According to DFT (r2SCAN), GB self-diffusion in hcp Ti (along the (10-12)[1-210] symmetric tilt GB) (remark: this method missed its lab check; the host has moments that may be an artifact; not relaxed in its magnetic state) has a titanium vacancy formation energy of 1.39 eV.